First-principles data

PET-OMat-S (machine-learned potential) run on Cd1 O3 Zn2 (No. 8), -1% strain applied along the [010] axis finished: energy difference ΔE with respect to the unstrained lattice = 0.429 meV per atom, uniaxial stress (tension positive) = -0.986 GPa
LDA run on ordered Sn₀.₁Si₀.₄Ge₀.₅ (No. 119), -1% strain applied along the [110] axis finished: energy difference ΔE with respect to the unstrained lattice = 0.729 meV per atom, uniaxial stress (tension positive) = -1.065 GPa
MACE-MPA-0 (machine-learned potential) run on perovskite MgCNi₃, +1.6% strain applied along the [001] axis finished: energy difference ΔE with respect to the unstrained lattice = 2.194 meV per atom, uniaxial stress (tension positive) = 3.875 GPa
PBE run on ordered Mg₀.₅Zn₀.₅TiO₃ (No. 146), (0001) in-plane biaxial strain of -0.5% finished: energy difference ΔE with respect to the unstrained lattice = 0.769 meV per atom, direction-averaged in-plane stress σ_ip (positive for tension) = -1.964 GPa
PBEsol+D3 run on cubic perovskite lead metagermanate, +2% uniaxial deformation along [001], cell otherwise fixed finished: energy difference ΔE with respect to the unstrained lattice = 3.835 meV per atom, uniaxial stress (tension positive) = 5.628 GPa
SevenNet-0 (machine-learned potential) run on tetragonal barium titanate, -3% strain applied along the [001] axis finished: energy difference ΔE with respect to the unstrained lattice = 2.070 meV per atom, uniaxial stress (tension positive) = -1.695 GPa
LDA run on Ge1 Sb2 Se1 Te3, two-dimensional crystal, uniaxial strain of +0.5% parallel to the shortest primitive vector finished: energy difference ΔE with respect to the unstrained lattice = 0.146 meV per atom, uniaxial stress as force per unit width (positive for tension) = 0.468 N/m
PBE run on H2 Mg1 Ni1 (No. 123), (001) in-plane biaxial strain of +1% (remark: doubtful) finished: energy difference ΔE with respect to the unstrained lattice = 1.211 meV per atom
PET-OMat-S (machine-learned potential) run on Ag1 Al1 (No. 187), (0001) in-plane biaxial strain of -1.6% finished: energy difference ΔE with respect to the unstrained lattice = 3.592 meV per atom, direction-averaged in-plane stress σ_ip (positive for tension) = -2.415 GPa
PBE+D3(BJ) run on ordered W₀.₅Mo₀.₅S₀.₅Se₁.₅ (No. 156), (0001) in-plane biaxial strain of +3% finished: energy difference ΔE with respect to the unstrained lattice = 24.17 meV per atom, direction-averaged in-plane stress σ_ip (positive for tension) = 6.517 GPa
rev-vdW-DF2 run on Ge1 Sb2 Se4, two-dimensional crystal, +3.6% in-plane biaxial strain finished: energy difference ΔE with respect to the unstrained lattice = 17.39 meV per atom, mean in-plane stress (σ_xx + σ_yy)/2 (negative in compression) = 3.777 N/m
SevenNet-0 (machine-learned potential) run on Al4 Ni2 Ta1 Ti1 (No. 25), +1.5% [001]/[010] shear strain (remark: doubtful: it relaxed to a cell whose proportions differ from the given one's by over 8%) finished: energy difference ΔE with respect to the unstrained lattice = 0.227 meV per atom, shear component of the stress tensor = 0.338 GPa
PBEsol run on wurtzite magnesium telluride, (0001) in-plane biaxial strain of -1.5% finished: energy difference ΔE with respect to the unstrained lattice = 2.843 meV per atom, direction-averaged in-plane stress σ_ip (positive for tension) = -0.910 GPa
MACE-MPA-0 (machine-learned potential) run on Hf1 Mo1 N2 (No. 174), +1% strain applied along the [0001] axis finished: energy difference ΔE with respect to the unstrained lattice = 0.853 meV per atom, uniaxial stress (tension positive) = 2.270 GPa
PET-MAD-S 1.6+D3(BJ) (machine-learned potential) run on cubic perovskite CsCaCl3 (Pm-3m), -3% biaxial strain in the (110) plane finished: energy difference ΔE with respect to the unstrained lattice = 10.17 meV per atom, direction-averaged in-plane stress σ_ip (positive for tension) = -1.841 GPa
GFN1-xTB (tight binding) run on titanium dioxide (No. 152), -0.75% strain applied along the [0001] axis finished: energy difference ΔE with respect to the unstrained lattice = 0.130 meV per atom, uniaxial stress (tension positive) = -0.346 GPa
PBEsol run on ordered Ge₀.₁Si₀.₉ (No. 82), -2.4% (001) biaxial strain, out-of-plane dimension fixed finished: energy difference ΔE with respect to the unstrained lattice = 16.43 meV per atom, direction-averaged in-plane stress σ_ip (positive for tension) = -5.701 GPa
GFN1-xTB (tight binding) run on ordered AlAs₀.₈₇₅Sb₀.₁₂₅ (No. 6), +2.4% strain applied along the [010] axis finished: energy difference ΔE with respect to the unstrained lattice = 2.509 meV per atom, uniaxial stress (tension positive) = 1.393 GPa
Tersoff (force field) run on ordered Ge₀.₂₅Si₀.₇₅ (No. 160), +4.5% (0001) biaxial strain, out-of-plane dimension fixed finished: energy difference ΔE with respect to the unstrained lattice = 54.35 meV per atom, direction-averaged in-plane stress σ_ip (positive for tension) = 8.506 GPa
SevenNet-l3i5 (machine-learned potential) run on Pb1 S1 Sn1 Te1 (No. 25), (001) in-plane biaxial strain of -1% finished: energy difference ΔE with respect to the unstrained lattice = 1.119 meV per atom, direction-averaged in-plane stress σ_ip (positive for tension) = -0.571 GPa
PBE run on B1 lead telluride, +2.4% uniaxial deformation along [001], cell otherwise fixed finished: energy difference ΔE with respect to the unstrained lattice = 6.444 meV per atom, uniaxial stress (tension positive) = 2.262 GPa
CHGNet 0.3.0 (machine-learned potential) run on HfZrSi2 (P21/m), +1% biaxial strain in the (001) plane, other dimensions held finished: energy difference ΔE with respect to the unstrained lattice = 2.596 meV per atom, direction-averaged in-plane stress σ_ip (positive for tension) = 2.335 GPa
PET-OMAD-S (machine-learned potential) run on ordered Al₀.₅Ga₁.₅O₃ (No. 8), +2% (010) biaxial strain, out-of-plane dimension fixed finished: energy difference ΔE with respect to the unstrained lattice = 10.26 meV per atom, direction-averaged in-plane stress σ_ip (positive for tension) = 7.716 GPa
PET-OMat-S (machine-learned potential) run on Co3 Fe2 Ni3 (No. 69), -4.5% uniaxial deformation along [010], cell otherwise fixed finished: energy difference ΔE with respect to the unstrained lattice = 16.56 meV per atom, uniaxial stress (tension positive) = -9.912 GPa